* Al2 La4 O9 in P21/c, T = 300 K: r²SCAN lattice thermal conductivity 2.2 W/(m K), isotopically pure lattice thermal conductivity 2.2 W/(m K), lattice thermal conductivity in 100 nm grains 1.6 W/(m K), lattice thermal diffusivity 1.1 mm²/s, isochoric heat capacity 2.05 MJ/(m³ K), heat capacity weighted anharmonic linewidth percent of frequency 3.2
* Cs3NaPb4 in Cmcm, at 300 K: r²SCAN lattice thermal conductivity (a) 0.19 W/(m K), lattice thermal conductivity (b) 0.16 W/(m K), lattice thermal conductivity (c) 0.19 W/(m K)
* Ba2 Ge1 P2 in P21/c, T = 300 K: r²SCAN+rVV10 lattice thermal conductivity 2.3 W/(m K), isotopically pure lattice thermal conductivity 2.3 W/(m K), lattice thermal conductivity in 100 nm grains 1.5 W/(m K), lattice thermal diffusivity 1.7 mm²/s, isochoric heat capacity 1.33 MJ/(m³ K), heat capacity weighted anharmonic linewidth percent of frequency 1.7
* Al1 Cr1 S3 in Pnma, T = 300 K: r²SCAN lattice thermal conductivity (a) 11 W/(m K), lattice thermal conductivity (b) 46 W/(m K), lattice thermal conductivity (c) 12 W/(m K)
* B1 Mo1 in I41/amd, T = 600 K: r²SCAN (remark: metallic, and in good metals electrons carry most of the heat; by r2SCAN, their part is 55 W/(m K) at 300 K; the lattice part leaves out scattering by electrons, so may be too high) lattice thermal conductivity (a) 23 W/(m K), lattice thermal conductivity (b) 23 W/(m K), lattice thermal conductivity (c) 16 W/(m K)
* Cu1 F4 Ni1 in P21/c, T = 300 K: r²SCAN+U lattice thermal conductivity 6.3 W/(m K), isotopically pure lattice thermal conductivity 6.3 W/(m K), lattice thermal conductivity in 100 nm grains 5.0 W/(m K), lattice thermal diffusivity 2.0 mm²/s, isochoric heat capacity 3.13 MJ/(m³ K), heat capacity weighted anharmonic linewidth percent of frequency 2.4
* Ag1 F4 Pd1 in C2/m, T = 300 K: r²SCAN lattice thermal conductivity (a) 1.2 W/(m K), lattice thermal conductivity (b) 1.9 W/(m K), lattice thermal conductivity (c) 3.2 W/(m K)
* Sr2RuNbO6 in I4/m, at 300 K: r²SCAN lattice thermal conductivity (a) 4.3 W/(m K), lattice thermal conductivity (b) 4.3 W/(m K), lattice thermal conductivity (c) 5.0 W/(m K)
* GaAl2CrS6 in C2/c, at 300 K: r²SCAN lattice thermal conductivity (a) 3.9 W/(m K), lattice thermal conductivity (b) 4.2 W/(m K), lattice thermal conductivity (c) 5.8 W/(m K)
* Al1 Lu1 O3 in Pnma, T = 600 K: r²SCAN lattice thermal conductivity (a) 4.9 W/(m K), lattice thermal conductivity (b) 5.4 W/(m K), lattice thermal conductivity (c) 5.4 W/(m K)
* CoP2O6 in C2/c, at 600 K: r²SCAN+U lattice thermal conductivity (a) 1.9 W/(m K), lattice thermal conductivity (b) 1.8 W/(m K), lattice thermal conductivity (c) 4.8 W/(m K)
* Al3 Ga1 P4 in P-43m, T = 600 K: r²SCAN lattice thermal conductivity 21 W/(m K), isotopically pure lattice thermal conductivity 21 W/(m K), lattice thermal conductivity in 100 nm grains 11 W/(m K), lattice thermal diffusivity 11 mm²/s, isochoric heat capacity 1.93 MJ/(m³ K), heat capacity weighted anharmonic linewidth percent of frequency 0.88